Computed values

## Cu2InAl3 [Fmm2], (110) surface, 4.3 Å film
DFT (PBEsol) results
remark: doubtful
electronic DOS in a window of about ±0.2 eV centered on the Fermi energy: 0.599 states/eV per atom

## MnAu₂ [#139], (001)-oriented surface, t_film = 8.6 Å
DFT (PBEsol) results
electronic DOS in a window of about ±0.2 eV centered on the Fermi energy: 0.565 states/eV per atom
spin polarization near E_F: -36.32 %
maximum spin magnetic moment on a single atom: 3.985 Bohr magnetons

## Ag, film with its surfaces parallel to the (0001) planes, approximately 7 Å thick, with Au on the outermost Ag sites
PBEsol+D3(BJ) results
electronic DOS in a window of about ±0.2 eV centered on the Fermi energy: 0.307 states/eV per atom

## AuAg [R-3m], (10-11) surface, 10.1 Å film
DFT (PBE) results
electronic DOS in a window of about ±0.2 eV centered on the Fermi energy: 0.275 states/eV per atom

## C49 ZrSi₂, (001)-oriented surface, t_film = 7.3 Å
PBE+rVV10L results
electronic DOS in a window of about ±0.2 eV centered on the Fermi energy: 0.382 states/eV per atom

## Al₂Cu [#10], (001)-oriented surface, t_film = 6.5 Å
r²SCAN+rVV10 results
electronic DOS in a window of about ±0.2 eV centered on the Fermi energy: 0.365 states/eV per atom

## CuSnO₂ [#99], 2D sheet, 1-layer-thick film
DFT-LDA results
remark: doubtful
electronic DOS in a window of about ±0.2 eV centered on the Fermi energy: 0.327 states/eV per atom

## NbWS₂Te₂ [#8]
r²SCAN+rVV10 results
electronic DOS in a window of about ±0.2 eV centered on the Fermi energy: 0.611 states/eV per atom

## HfTiSi2 [Pmc21]
DFT (PBE) results
electronic DOS in a window of about ±0.2 eV centered on the Fermi energy: 0.264 states/eV per atom

## Co₃Cu₂ [#12], (001)-oriented surface, t_film = 11.8 Å
DFT (PBE) results
electronic DOS in a window of about ±0.2 eV centered on the Fermi energy: 0.997 states/eV per atom
spin polarization near E_F: -66.33 %
maximum spin magnetic moment on a single atom: 1.723 Bohr magnetons

## NbCrGe [#189]
r2SCAN meta-GGA results
electronic DOS in a window of about ±0.2 eV centered on the Fermi energy: 0.540 states/eV per atom

## ordered CaSn₀.₅Ge₀.₅ [#38], (010)-oriented surface, t_film = 9.4 Å
optB88-vdW results
electronic DOS in a window of about ±0.2 eV centered on the Fermi energy: 0.611 states/eV per atom